{"compound": "chalcopyrite BeSnAs2", "system": "+0.5% uniaxial strain parallel to [110]", "method": "GGA-PBEsol", "mean transverse strain [%]": -0.109}
{"compound": "InVO3", "space_group": "R3c", "system": "-1.2% uniaxial strain parallel to [0001]", "method": "GGA-PBEsol", "mean transverse strain [%]": 0.344}
{"compound": "GaAlNAs", "space_group": "P3m1", "system": "+1.5% uniaxial strain along [1-100]", "method": "GGA-PBEsol", "mean transverse strain [%]": -0.452}
{"compound": "InGaO3", "space_group": "R3c", "system": "+1.5% uniaxial strain parallel to [0001]", "method": "GGA-PBEsol", "mean transverse strain [%]": -0.318}
{"compound": "14H-SiC", "space_group": "P3m1", "system": "-0.8% uniaxial strain parallel to [11-20]", "method": "GGA-PBEsol", "mean transverse strain [%]": 0.120}
{"compound": "CaCd2P2", "space_group": "P-3m1", "system": "-1.6% uniaxial strain parallel to [11-20]", "method": "GGA-PBEsol", "mean transverse strain [%]": 0.438}
{"compound": "TiSiC2", "space_group": "P3m1", "system": "-2.4% uniaxial strain parallel to [1-100]", "method": "GGA-PBE", "mean transverse strain [%]": 0.609}
{"compound": "beta-V2N", "space_group": "P-31m", "system": "-0.5% uniaxial strain parallel to [11-20]", "method": "GGA-PBEsol", "mean transverse strain [%]": 0.143}
{"compound": "MoSiC2", "space_group": "P3m1", "system": "+1.5% uniaxial strain parallel to [0001]", "method": "r2SCAN meta-GGA", "mean transverse strain [%]": -0.330}
{"compound": "NaInSe2", "space_group": "R-3m", "system": "+2.4% uniaxial strain parallel to [1-100]", "method": "GGA-PBEsol", "mean transverse strain [%]": -0.634}
{"compound": "In2GaAlO6", "space_group": "R3", "system": "+2% uniaxial strain parallel to [0001]", "method": "GGA-PBEsol", "mean transverse strain [%]": -0.385}
{"compound": "La2Ru6InSi3", "space_group": "Pmm2", "system": "-3% uniaxial strain parallel to [001]", "method": "GGA-PBEsol", "mean transverse strain [%]": 1.039}
{"compound": "Zn2SeTe", "space_group": "R3m", "system": "+2% uniaxial strain parallel to [0001]", "method": "GGA-PBEsol", "mean transverse strain [%]": -0.476}
{"compound": "TiMoS2Se2", "space_group": "P3m1", "system": "+0.5% uniaxial strain along [11-20]", "method": "PBE+D3(BJ)", "mean transverse strain [%]": -0.109}
{"compound": "Y5Si3C", "space_group": "P63/mcm", "system": "+1.2% uniaxial strain parallel to [1-100]", "method": "GGA-PBE", "mean transverse strain [%]": -0.326}
{"compound": "HfNbO4", "space_group": "P-4m2", "system": "+3.6% uniaxial strain parallel to [001]", "method": "GGA-PBEsol", "mean transverse strain [%]": -0.409}